Simulation summary

transition-state theory on optB88-vdW//r²SCAN+rVV10 predicts that HfCl4 adsorbed on a full inhibitor layer of HCOOH (bound by HCOOH + OH* → CHO2* + H2O; 4.1 per nm²), less one molecule per cell, on amorphous SiO2 with 4.1 OH per 100 Å² of surface (1.45 nm² cell, gas at 10 Pa) (remark: not checked against measurements; one patch of a glass that a learned potential made; the slab has a lower form; with estimated vibrations) has a log10 of the equilibrium fractional coverage by the intact molecule at 250 °C, ignoring reactions of -3.5.
transition-state theory on rev-vdW-DF2//r²SCAN+rVV10 gives MoCl5 adsorbed on a full inhibitor layer of pivalic acid (bound by tBuCOOH → C5H9O2* + ½ H2; 3.9 per nm²), less one molecule per cell, on bare TiN(100) (1.78 nm² cell, gas at 10 Pa) (remark: not checked against measurements; each molecule is taken to wait as the bound ion; the adsorbed precursor is ionized, so this holds only at about one per cell; with estimated vibrations) a log10 of the equilibrium fractional coverage by the intact molecule at 400 °C, ignoring reactions of -4.1.
transition-state theory on HSE06-D3(BJ)//r²SCAN+rVV10 predicts that tris(acetylacetonato)ruthenium adsorbed on amorphous Si3N4 with 4.3 NH2 and 4.3 NH per nm² (2.33 nm² cell, gas at 10 Pa) (remark: not checked against measurements; one patch of a glass that a learned potential made; the slab has a lower form) has a log10 of the equilibrium fractional coverage by the intact molecule at 250 °C, ignoring reactions of -4.6.
transition-state theory on optB88-vdW//r²SCAN+rVV10 gives Mo(CO)6 adsorbed on a full inhibitor layer of methanethiol (bound by MeSH → CH3S* + ½ H2; 8.1 per nm²) on clean W(110) (1.48 nm² cell, gas at 10 Pa) (remark: not checked against measurements; with estimated vibrations) a log10 of the equilibrium fractional coverage by the intact molecule at 250 °C, ignoring reactions of -8.4.
transition-state theory on rev-vdW-DF2//r²SCAN+rVV10 gives MoCl5 adsorbed on a full inhibitor layer of aniline (bound by aniline → C6H6N* + ½ H2; 4.3 per nm²) on pristine (110) surface of NiAl (0.92 nm² cell, gas at 10 Pa) (remark: not checked against measurements; the adsorbed precursor is ionized, so this holds only at about one per cell; with estimated vibrations) a log10 of the equilibrium fractional coverage by the intact molecule at 400 °C, ignoring reactions of -8.2.
transition-state theory on rev-vdW-DF2//r²SCAN+rVV10 gives dichlorobis(cyclopentadienyl)hafnium adsorbed on a full inhibitor layer of acetylacetone (enol) (bound by Hacac → C5H7O2* + ½ H2; 2.5 per nm²), less one molecule per cell, on clean Ru(0001) (1.57 nm² cell, gas at 10 Pa) (remark: not checked against measurements; with estimated vibrations) a log10 of the equilibrium fractional coverage by the intact molecule at 250 °C, ignoring reactions of -5.1.
transition-state theory on ωB97M-V//r²SCAN+rVV10 predicts that butyltrihydroxysilane adsorbed on amorphous Al2O3 with 7.2 OH per 100 Å² of surface (1.11 nm² cell, gas at 10 Pa) (remark: not checked against measurements; one patch of a glass that a learned potential made; the slab has a lower form) has a log10 of the equilibrium fractional coverage by the intact molecule at 250 °C, ignoring reactions of 0.0.
transition-state theory on rev-vdW-DF2//r²SCAN+rVV10 gives (dimethylamino)trimethylsilane adsorbed on clean Cu(110) (1.08 nm² cell, gas at 10 Pa) (remark: this method missed its lab check on desorption) a log10 of the equilibrium fractional coverage by the intact molecule at 250 °C, ignoring reactions of -5.6.
transition-state theory on rev-vdW-DF2//r²SCAN+rVV10 gives MoF6 adsorbed on OH-functionalized 4H-SiC(0001) with one group on each top-layer Si atom (0.98 nm² cell, gas at 10 Pa) (remark: not checked against measurements; an electron probably moves on adsorption; on the hexagonally stacked one of this polytype's two terraces) a log10 of the equilibrium fractional coverage by the intact molecule at 250 °C, ignoring reactions of -9.1.
transition-state theory on ωB97M-V//r²SCAN+rVV10 gives (dimethylamino)trimethylsilane adsorbed on aminated monoclinic HfO2(001), with 3.8 bridging NH2 and 3.8 bridging OH per nm² (1.06 nm² cell, gas at 10 Pa) (remark: not checked against measurements; the slab has a lower form) a log10 of the equilibrium fractional coverage by the intact molecule at 250 °C, ignoring reactions of -6.7.
transition-state theory on ωB97M-V//r²SCAN+rVV10 gives dimethylbis(methylcyclopentadienyl)hafnium adsorbed on H-passivated Si(100)-2×1 with each dimer atom bonded to one H (1.18 nm² cell, gas at 10 Pa) (remark: not checked against measurements; crowded by its periodic images) a log10 of the equilibrium fractional coverage by the intact molecule at 250 °C, ignoring reactions of -7.2.
transition-state theory on r²SCAN+rVV10 gives acetic acid adsorbed on AlN(0001) with 75% of the surface Al atoms bearing NH2 and 25% bearing NH3 (1.00 nm² cell, gas at 10 Pa) (remark: not checked against measurements; the polar slab has an unscreened field) a log10 of the equilibrium fractional coverage by the intact molecule at 250 °C, ignoring reactions of -6.7.
transition-state theory on HSE06-D3(BJ)//r²SCAN+rVV10 gives tetraisopropoxohafnium adsorbed on amorphous Ta2O5 with 4.7 OH per 100 Å² of surface (1.27 nm² cell, gas at 10 Pa) (remark: not checked against measurements; one patch of a glass that a learned potential made; the adsorbed molecule has a nearly broken bond; the slab has a lower form) a log10 of the equilibrium fractional coverage by the intact molecule at 250 °C, ignoring reactions of 0.0.
transition-state theory on r²SCAN+rVV10 predicts that MoOCl4 adsorbed on clean Ir(111) (1.02 nm² cell, gas at 10 Pa) (remark: a lower, reacted state exists; the adsorbed molecule has a nearly broken bond) has a log10 of the equilibrium fractional coverage by the intact molecule at 250 °C, ignoring reactions of 0.0.
transition-state theory on optB88-vdW//r²SCAN+rVV10 gives tricarbonyl(2,3-dimethylbutadiene)ruthenium adsorbed on (2×1)-O/Mo(110) with 1/2 ML of O at 3-fold sites (1.12 nm² cell, gas at 10 Pa) (remark: not checked against measurements; includes a rearrangement of the surface) a log10 of the equilibrium fractional coverage by the intact molecule at 250 °C, ignoring reactions of 0.0.
transition-state theory on optB88-vdW//r²SCAN+rVV10 gives tricarbonyl(2,3-dimethylbutadiene)ruthenium adsorbed on wurtzite CoO(0001) with 5.7 bridging OH per nm² (a model of native cobalt oxide) (1.40 nm² cell, gas at 10 Pa) (remark: not checked against measurements; this method nearly closes the oxide's gap) a log10 of the equilibrium fractional coverage by the intact molecule at 250 °C, ignoring reactions of -7.4.
transition-state theory on rev-vdW-DF2//r²SCAN+rVV10 predicts that HfI4 adsorbed on amorphous MoO3 with 4.1 OH per nm² (a model of molybdenum's native oxide) (1.46 nm² cell, gas at 10 Pa) (remark: not checked against measurements; includes a rearrangement of the surface; one patch of a glass that a learned potential made) has a log10 of the equilibrium fractional coverage by the intact molecule at 250 °C, ignoring reactions of -3.5.
transition-state theory on rev-vdW-DF2//r²SCAN+rVV10 predicts that bis(ethylcyclopentadienyl)ruthenium adsorbed on a full inhibitor layer of 3-hexyne (bound by hexyne + H* → C6H11*; 3.0 per nm²), less one molecule per cell, on hydroxylated m-ZrO2(-111) slab carrying 4.5 bridging OH per nm² (1.33 nm² cell, gas at 10 Pa) (remark: not checked against measurements; the reference layer relaxed to a lower form; with estimated vibrations) has a log10 of the equilibrium fractional coverage by the intact molecule at 250 °C, ignoring reactions of -9.2.
transition-state theory on optB88-vdW//r²SCAN+rVV10 gives tricarbonyl(trimethylenemethane)ruthenium adsorbed on a full inhibitor layer of 3-hexyne (bound by hexyne → C6H9* + ½ H2; 3.4 per nm²), less one molecule per cell, on bare Co(0001) (1.47 nm² cell, gas at 10 Pa) (remark: not checked against measurements; the reference layer relaxed to a lower form; with estimated vibrations) a log10 of the equilibrium fractional coverage by the intact molecule at 250 °C, ignoring reactions of -5.9.